At the SevenNet-l3i5 (machine-learned potential) level, zinc-blende Si₀.₅Ge₀.₅ ((111) in-plane biaxial strain of +0.5%) shows an energy relative to the unstrained cell of 0.522 meV/atom and a mean in-plane stress, positive in tension of 0.761 GPa. According to r2SCAN, K₄Cu₄SeS₃ (Imm2) ((010) in-plane biaxial strain of -2.4%) has an energy relative to the unstrained cell of 12.81 meV/atom and a mean in-plane stress, positive in tension of -4.058 GPa. According to rigid-ion Morse (force field), BaMg₂O₃ (Immm) ((100) in-plane biaxial strain of +0.8%) has an energy relative to the unstrained cell of 0.634 meV/atom and a mean in-plane stress, positive in tension of 0.955 GPa. At the Stillinger-Weber (force field) level, Cd₅ZnSSe₅ (R3) ((0001) in-plane biaxial strain of +0.5%) shows an energy relative to the unstrained cell of 0.482 meV/atom and a mean in-plane stress, positive in tension of 0.586 GPa.